Formula	System	Method	Remark	Optical permittivity perpendicular to c	Optical permittivity along c
wurtzite GaN with Dy on 4.17% of the cation sites	stress-free, one quasi-random Ga46Dy2N48 cell	HSE06	the same calculation in r2SCAN+rVV10 missed its lab check	5.18	5.31
wurtzite-type ZnO with cadmium substituted on 33.3% of the cation sites	zero stress, one Zn$_{32}$Cd$_{16}$O$_{48}$ special quasirandom structure (SQS)	r2SCAN	the same calculation in r2SCAN+rVV10 missed its lab check	5.20	5.20
wurtzite GaN co-doped with Mg (25% of cation sites) and Ta (12.5% of cation sites)	zero stress, one Ga$_{30}$Mg$_{12}$Ta$_6$N$_{48}$ special quasirandom structure (SQS)	LDA	the same calculation in r2SCAN+rVV10 missed its lab check	5.93	6.21
wurtzite GaN co-doped with Zn (4.17% of cation sites) and Nb (2.08% of cation sites)	zero stress, one Ga$_{45}$Zn$_2$NbN$_{48}$ special quasirandom structure (SQS)	PBEsol	the same calculation in r2SCAN+rVV10 missed its lab check	6.04	6.27